Computed values

Calculations on an ordered monolayer of the alkyne C6H10 (R-C≡CH → RCC* + ½ H2, R = butyl) on clean Al(111) (4.15 molecules/nm², 2 per cell) with r2SCAN+rVV10 on rev-vdW-DF2 geometries (remark: this kind of calculation missed its lab check; such changes were mostly too negative; a thicker slab binds a little more weakly) yield a change in work function on coating of -1.26 eV.